Relaxed structures from a DFT study of ZrO2 (P21/c); baddeleyite structure, axes a < b < c, β = 99°, in tension along [001]

They can include metastable forms, forms that only their symmetry keeps from distorting, and reference structures, such as a clean host or a free molecule. Many lattices were held, and may come from another functional.

The crystal (ZrO2), relaxed in r2SCAN with its tensile strain held at 1% and its other strains free:
{"group": "P2_1/c", "cell": {"a": 5.155, "b": 5.203, "c": 5.385, "beta": 99.54}, "sites": [["O", "4e", 0.0646, 0.1762, 0.8527], ["O", "4e", 0.4504, 0.7437, 0.9754], ["Zr", "4e", 0.2758, 0.0425, 0.2101]]}

The crystal (ZrO2), relaxed in r2SCAN with its tensile strain held at 2.5% and its other strains free:
{"group": "P2_1/c", "cell": {"a": 5.15, "b": 5.17, "c": 5.464, "beta": 99.69}, "sites": [["O", "4e", 0.0491, 0.2449, 0.5281], ["O", "4e", 0.4399, 0.6857, 0.6385], ["Zr", "4e", 0.2249, 0.5429, 0.2894]]}

The crystal (ZrO2), relaxed in r2SCAN with its tensile strain held at 5% and its other strains free:
{"group": "P2_1/c", "cell": {"a": 5.129, "b": 5.129, "c": 5.598, "beta": 99.62}, "sites": [["O", "4e", 0.0571, 0.1933, 0.8689], ["O", "4e", 0.4508, 0.7459, 0.9639], ["Zr", "4e", 0.2737, 0.043, 0.2118]]}

The crystal (ZrO2), relaxed in r2SCAN with its tensile strain held at 3.75% and its other strains free:
{"group": "P2_1/c", "cell": {"a": 5.139, "b": 5.148, "c": 5.531, "beta": 99.69}, "sites": [["O", "4e", 0.0581, 0.1903, 0.8659], ["O", "4e", 0.451, 0.7454, 0.968], ["Zr", "4e", 0.2744, 0.0431, 0.2114]]}

The crystal (ZrO2), relaxed in r2SCAN with its tensile strain held at 6.25% and its other strains free:
{"group": "P2_1/c", "cell": {"a": 5.12, "b": 5.111, "c": 5.664, "beta": 99.46}, "sites": [["O", "4e", 0.0564, 0.1963, 0.872], ["O", "4e", 0.4506, 0.7464, 0.9585], ["Zr", "4e", 0.2726, 0.0429, 0.2124]]}

The crystal (ZrO2), relaxed in r2SCAN with its tensile strain held at 8.12% and its other strains free:
{"group": "P2_1/c", "cell": {"a": 5.112, "b": 5.081, "c": 5.764, "beta": 98.92}, "sites": [["O", "4e", 0.0567, 0.2002, 0.8767], ["O", "4e", 0.4494, 0.7476, 0.9476], ["Zr", "4e", 0.27, 0.0414, 0.2123]]}

The crystal (ZrO2), relaxed in r2SCAN with its tensile strain held at 8.43% and its other strains free:
{"group": "P2_1/c", "cell": {"a": 5.109, "b": 5.063, "c": 5.781, "beta": 97.76}, "sites": [["O", "4e", 0.0594, 0.2027, 0.3785], ["O", "4e", 0.4459, 0.7496, 0.4429], ["Zr", "4e", 0.2684, 0.0362, 0.7094]]}

The crystal (ZrO2), relaxed in r2SCAN with its tensile strain held at 7.5% and its other strains free:
{"group": "P2_1/c", "cell": {"a": 5.112, "b": 5.09, "c": 5.731, "beta": 99.04}, "sites": [["O", "4e", 0.0567, 0.1988, 0.8749], ["O", "4e", 0.4496, 0.7473, 0.9517], ["Zr", "4e", 0.2711, 0.0415, 0.2122]]}

The crystal (ZrO2), relaxed in PBEsol with its tensile strain held at 1% and its other strains free:
{"group": "P2_1/c", "cell": {"a": 5.132, "b": 5.191, "c": 5.35, "beta": 99.79}, "sites": [["O", "4e", 0.0658, 0.1723, 0.8491], ["O", "4e", 0.4492, 0.7432, 0.9775], ["Zr", "4e", 0.277, 0.0438, 0.2096]]}

The crystal (ZrO2), relaxed in PBEsol with its tensile strain held at 2.5% and its other strains free:
{"group": "P2_1/c", "cell": {"a": 5.127, "b": 5.159, "c": 5.429, "beta": 100.02}, "sites": [["O", "4e", 0.061, 0.1821, 0.858], ["O", "4e", 0.4498, 0.7443, 0.9746], ["Zr", "4e", 0.2765, 0.0446, 0.2101]]}

The crystal (ZrO2), relaxed in PBEsol with its tensile strain held at 5% and its other strains free:
{"group": "P2_1/c", "cell": {"a": 5.107, "b": 5.117, "c": 5.562, "beta": 100.14}, "sites": [["O", "4e", 0.0502, 0.2452, 0.5318], ["O", "4e", 0.4426, 0.6904, 0.6339], ["Zr", "4e", 0.2245, 0.5453, 0.2888]]}

The crystal (ZrO2), relaxed in PBEsol with its tensile strain held at 7.5% and its other strains free:
{"group": "P2_1/c", "cell": {"a": 5.088, "b": 5.084, "c": 5.694, "beta": 100.06}, "sites": [["O", "4e", 0.0562, 0.1949, 0.8712], ["O", "4e", 0.4496, 0.7458, 0.9594], ["Zr", "4e", 0.2739, 0.0458, 0.2124]]}

The crystal (ZrO2), relaxed in PBEsol with its tensile strain held at 10% and its other strains free:
{"group": "P2_1/c", "cell": {"a": 5.083, "b": 5.05, "c": 5.827, "beta": 99.61}, "sites": [["O", "4e", 0.0553, 0.1999, 0.8775], ["O", "4e", 0.4504, 0.7467, 0.9442], ["Zr", "4e", 0.2701, 0.0457, 0.2141]]}

The crystal (ZrO2), relaxed in PBEsol with its tensile strain held at 8.75% and its other strains free:
{"group": "P2_1/c", "cell": {"a": 5.084, "b": 5.067, "c": 5.76, "beta": 99.86}, "sites": [["O", "4e", 0.0557, 0.1974, 0.8744], ["O", "4e", 0.4499, 0.7463, 0.9522], ["Zr", "4e", 0.2722, 0.0458, 0.2132]]}

The crystal (ZrO2), relaxed in PBEsol with its tensile strain held at 10.63% and its other strains free:
{"group": "P2_1/c", "cell": {"a": 5.086, "b": 5.04, "c": 5.86, "beta": 99.45}, "sites": [["O", "4e", 0.0495, 0.247, 0.0609], ["O", "4e", 0.4446, 0.7013, 0.1203], ["Zr", "4e", 0.2314, 0.5454, 0.7857]]}

The crystal (ZrO2), relaxed in PBEsol with its tensile strain held at 9.38% and its other strains free:
{"group": "P2_1/c", "cell": {"a": 5.08, "b": 5.059, "c": 5.794, "beta": 99.75}, "sites": [["O", "4e", 0.05, 0.2465, 0.5516], ["O", "4e", 0.4444, 0.6984, 0.6243], ["Zr", "4e", 0.2287, 0.5457, 0.2863]]}

The crystal (ZrO2), relaxed in PBEsol with its tensile strain held at 9.69% and its other strains free:
{"group": "P2_1/c", "cell": {"a": 5.081, "b": 5.055, "c": 5.81, "beta": 99.68}, "sites": [["O", "4e", 0.0556, 0.199, 0.8765], ["O", "4e", 0.4501, 0.7466, 0.9465], ["Zr", "4e", 0.2707, 0.0457, 0.2138]]}

The crystal (ZrO2), relaxed in RPBE with its tensile strain held at 1% and its other strains free:
{"group": "P2_1/c", "cell": {"a": 5.223, "b": 5.253, "c": 5.485, "beta": 99.76}, "sites": [["O", "4e", 0.0605, 0.1829, 0.8589], ["O", "4e", 0.4535, 0.7439, 0.9684], ["Zr", "4e", 0.2743, 0.0455, 0.2116]]}

The crystal (ZrO2), relaxed in RPBE with its tensile strain held at 2.5% and its other strains free:
{"group": "P2_1/c", "cell": {"a": 5.214, "b": 5.23, "c": 5.566, "beta": 99.81}, "sites": [["O", "4e", 0.0579, 0.1882, 0.8643], ["O", "4e", 0.4543, 0.7444, 0.9627], ["Zr", "4e", 0.2733, 0.0463, 0.213]]}

The crystal (ZrO2), relaxed in RPBE with its tensile strain held at 5% and its other strains free:
{"group": "P2_1/c", "cell": {"a": 5.226, "b": 5.216, "c": 5.702, "beta": 100.58}, "sites": [["O", "4e", 0.0516, 0.1954, 0.8738], ["O", "4e", 0.461, 0.7428, 0.9452], ["Zr", "4e", 0.2696, 0.0524, 0.2195]]}

The crystal (ZrO2), relaxed in RPBE with its tensile strain held at 3.75% and its other strains free:
{"group": "P2_1/c", "cell": {"a": 5.211, "b": 5.217, "c": 5.634, "beta": 99.92}, "sites": [["O", "4e", 0.0556, 0.192, 0.3687], ["O", "4e", 0.456, 0.7443, 0.4555], ["Zr", "4e", 0.2719, 0.0478, 0.7152]]}

The crystal (ZrO2), relaxed in RPBE with its tensile strain held at 4.37% and its other strains free:
{"group": "P2_1/c", "cell": {"a": 5.212, "b": 5.212, "c": 5.668, "beta": 100.03}, "sites": [["O", "4e", 0.0545, 0.1937, 0.8708], ["O", "4e", 0.4571, 0.7441, 0.9516], ["Zr", "4e", 0.2711, 0.0488, 0.2164]]}

The crystal (ZrO2), relaxed in RPBE with its tensile strain held at 4.7% and its other strains free:
{"group": "P2_1/c", "cell": {"a": 5.215, "b": 5.211, "c": 5.686, "beta": 100.17}, "sites": [["O", "4e", 0.0536, 0.1945, 0.872], ["O", "4e", 0.4582, 0.7438, 0.9492], ["Zr", "4e", 0.2706, 0.0498, 0.2173]]}
